Simulation summary

compound, space group, case, method, remark, result
Sc6SiTe4S, C2/m, -, r2SCAN, -, electronic DOS in a window of about ±0.4 eV centered on the Fermi energy 0.504 states/eV per atom
C2GeSi9, "P3m1, #156", constrained to the SnSi9C2 lattice, LDA, -, electronic DOS in a window of about ±0.4 eV centered on the Fermi energy 0.126 states/eV per atom
Al6Cu2MoNb3, "P3m1, #156", -, r²SCAN-L, -, electronic DOS in a window of about ±0.4 eV centered on the Fermi energy 0.337 states/eV per atom
AuC4P3, "Ima2, #46", -, r²SCAN+D3(BJ), -, electronic DOS in a window of about ±0.4 eV centered on the Fermi energy 0.119 states/eV per atom
Ag9NiTa2, "P4/mmm, #123", -, HSE06, -, electronic DOS in a window of about ±0.4 eV centered on the Fermi energy 0.403 states/eV per atom; near-EF spin polarization -4.77 %
Hf3Se9TeTi2, "P3m1, #156", under uniaxial strain of -4.5% in the [11-20] direction, OFR2, "doubtful: the average over energy may be far from the value at the Fermi level itself, and can even change the other way", electronic DOS in a window of about ±0.4 eV centered on the Fermi energy 0.235 states/eV per atom
SSe7Ti2W2, "P3m1, #156", -, vdW-DF2, -, electronic DOS in a window of about ±0.4 eV centered on the Fermi energy 0.309 states/eV per atom
W3MoN4, Pmm2, -, r2SCAN, -, electronic DOS in a window of about ±0.4 eV centered on the Fermi energy 0.501 states/eV per atom; ΔE vs. Imm2 order -1.509 meV atom⁻¹
AlIrRhZn, "F-43m, #216", -, r2SCAN, doubtful, electronic DOS in a window of about ±0.4 eV centered on the Fermi energy 0.278 states/eV per atom
Al5NbTi6, "Cmmm, #65", (010) in-plane biaxial strain of +2.4%, PBEsol, -, electronic DOS in a window of about ±0.4 eV centered on the Fermi energy 0.908 states/eV per atom; energy difference ΔE with respect to the unstrained lattice 13.43 meV atom⁻¹; mean in-plane normal stress in the tension-positive convention 5.271 GPa
Sr2AgHgBi2, P3m1, -, HSE06, -, electronic DOS in a window of about ±0.4 eV centered on the Fermi energy 0.178 states/eV per atom
Pt2S6V, "R-3, #148", moments aligned ferromagnetically, HSE06, -, electronic DOS in a window of about ±0.4 eV centered on the Fermi energy 0.393 states/eV per atom; near-EF spin polarization 40.01 %